DFT results

We ran r2SCAN+rVV10 on the band of the antisymmetric N-C stretch of CH3 bonded to N (the higher in wavenumber of 2 such; one mode per cell) at the reacting site after the step O-H* + SiMe2(NMe2)2 → O-SiMe(NMe2)2* + CH4 on α-cristobalite SiO2(101) with 4.9 single silanols per nm² (1.6 nm² cell) (remark: the product may have lower forms) and found that its ⟨d⟩ of the stretching bonds is 1.449 Å and its bond-projected interatomic force constant in Cartesian coordinates is 21.5 eV/Å².